Simulation summary

niobium oxide trifluoride in P-1, triclinic | r2SCAN+rVV10 | effective electron mass at 2° to the c direction 1.5 m_0 | electron effective mass at 14° from the b axis 13 m_0
SrRu(BO3)2 in R-3, rhombohedral | r2SCAN meta-GGA | conduction-band effective mass parallel to the ab plane 7.8 m_0 | electron m* (∥ c) 31 m_0
C15H21NO3 in P2_1, monoclinic | r2SCAN+rVV10 | conduction-band effective mass along b 1.1 m_0 | electron effective mass along the a axis 15 m_0
Sc(NH3)Cl3 in P-1 | r2SCAN+rVV10 | electron effective mass me* at 17° to [11−1] 3.7 m_0 | electron effective mass me* at 19° to [1−10] 10 m_0 | electron effective mass me* at 5° to [111] 12 m_0
LiTi2(AsO4)3 in R-3c, rhombohedral | r2SCAN meta-GGA | conduction-band effective mass parallel to the ab plane 3.7 m_0 | electron m* (∥ c) 3.2 m_0
SrBiAuTe3 (strontium bismuth gold telluride) in P2_1/m, monoclinic | r2SCAN+rVV10 | conduction-band effective mass along b 0.14 m_0 | me* at 3° from the (100) plane normal 0.48 m_0 | effective electron mass at 3° to the c direction 2.1 m_0
Ba4SbAsO in Cmcm | r2SCAN+rVV10 | electron effective mass along the a axis 0.20 m_0 | electron m* (∥ c) 0.21 m_0 | conduction-band effective mass along b 0.86 m_0
ScMoO4Cl in P4/nmm, tetragonal | r2SCAN meta-GGA | conduction-band effective mass parallel to the ab plane 0.79 m_0 | electron m* (∥ c) 8.5 m_0
Li5NpSe5 in C2/m | r2SCAN meta-GGA | electron effective mass at 23° from the normal to the ab plane 0.77 m_0 | conduction-band effective mass along b 3.0 m_0 | electron effective mass me* at 2° to [10−1] 12 m_0
RbScF4 (rubidium scandium fluoride) in Cmcm, orthorhombic | r2SCAN meta-GGA | electron effective mass along the a axis 1.3 m_0 | electron m* (∥ c) 1.4 m_0
Nd2Zr2O5S2 in I4/mmm | r2SCAN meta-GGA | conduction-band effective mass parallel to the ab plane 0.41 m_0 | electron m* (∥ c) 30 m_0
C8H6Cd2I4N4 in P2_1/c, monoclinic | r2SCAN+rVV10 | conduction-band effective mass at 15° from the a axis 5.3 m_0 | electron effective mass at 15° from the normal to the ab plane 12 m_0 | conduction-band effective mass along b 20 m_0